Simulation summary

LaZnPS (R-3m), (11-20) surface, 6.5 Å film by r²SCAN => ionization potential 4.26 eV
Mn2Ta2O7 (#12), (110) surface, d_slab = 10.5 Å by r²SCAN (remark: not the ground state) => ionization potential 5.87 eV
InGeS3 (#162), 2D sheet, 2 layers thick by HSE06+D3 => ionization potential 6.79 eV
Cs2NiCl5 (#107), (100) surface, d_slab = 18.0 Å by DFT-LDA => ionization potential 6.23 eV
In5GaP6 (#5), (100) surface, d_slab = 6.2 Å by DFT-LDA => ionization potential 5.35 eV
Al3B2As5 (#44), (100) surface, d_slab = 7.4 Å by GGA-PBEsol => ionization potential 5.20 eV
BiSbS3 (#12), 2D sheet, 2 layers thick by N12-SX => ionization potential 6.30 eV
Sn2ZrF8 (C2/m), sheet, 1 layer by DFT-LDA => ionization potential 6.86 eV
Ga2Te5 (Cmc21), sheet, 2 layers by HSE12s (remark: doubtful) => ionization potential 5.29 eV
ZnSe (P42/mnm), (001) surface, 12.0 Å film by r²SCAN => ionization potential 6.00 eV [expt.: ZnSe (phase not stated): ionisation energy = 6.82 eV (photothreshold)]
Ge2Si2C (Cm), (010) surface, 7.2 Å film by r²SCAN => ionization potential 5.02 eV
Re2SSeTe2 (#2), 2D sheet, 2 layers thick by DFT-LDA => ionization potential 5.15 eV
Sr2ScSbO6, film with its surfaces parallel to the (010) planes, with a thickness of about 11 Å by HISS+SOC => ionization potential 7.61 eV
Pb4SnSe2Te3 (#12), (010) surface, d_slab = 4.4 Å by r²SCAN => ionization potential 4.95 eV
Ca2SCl2 (#166), 2D sheet, 3 layers thick by rev-vdW-DF2 => ionization potential 7.22 eV
BaSr3Sb2O (#107), (100) surface, d_slab = 5.0 Å by GGA-PBEsol => ionization potential 2.43 eV
Be2Zn3SSe4 (#119), (100) surface, d_slab = 5.7 Å by HISS => ionization potential 6.45 eV
Rb2PdH4 (#136), (100) surface, d_slab = 5.8 Å by BEEF-vdW => ionization potential 4.53 eV
Ga2S2Te (Cc), (010) surface, 13.9 Å film by DFT-LDA => ionization potential 5.49 eV
LaO2 (#38), (010) surface, d_slab = 7.4 Å by r²SCAN+D4 => ionization potential 4.11 eV
HfSnS4 (#26), 2D sheet, 1L by rVV10 => ionization potential 6.73 eV
Ba2MgO3 (#15), (001) surface, d_slab = 12.5 Å by GGA-PBEsol => ionization potential 4.27 eV
IrSF, Ni atom occupying an Ir lattice site in a sheet, on 1 of 12 sublattice sites by HSE (remark: doubtful) => ionization potential 5.91 eV
CdHg2Zn2Te5 (C2), (100) surface, 10.0 Å film by HSE => ionization potential 5.84 eV
Cu4ZrS4 (I-42m), (001) surface, 10.7 Å film by HSE => ionization potential 6.63 eV
HfSiC2 (#26), (010) surface, d_slab = 18.6 Å by DFT-LDA => ionization potential 4.00 eV
In2Al3P4Sb (#160), (11-20) surface, d_slab = 4.1 Å by DFT-LDA => ionization potential 5.59 eV
Pb4SSe2Te (C2/m), (001) surface, 7.1 Å film by GGA-PBEsol (remark: doubtful: the cell's symmetry or starting geometry may have kept it from a lower structure) => ionization potential 5.15 eV
LaPbO2Cl (#11), (001) surface, d_slab = 15.8 Å by GGA-PBEsol => ionization potential 5.16 eV
Sc2CrH6 (#225), (111) surface, d_slab = 11.2 Å by GGA-PBEsol => ionization potential 3.08 eV
Ga3N2P (P3m1), (11-20) surface, 10.2 Å film by r²SCAN => ionization potential 4.82 eV
wurtzite boron monophosphide (#186), (10-10) surface, d_slab = 8.3 Å by DFT-LDA => ionization potential 5.34 eV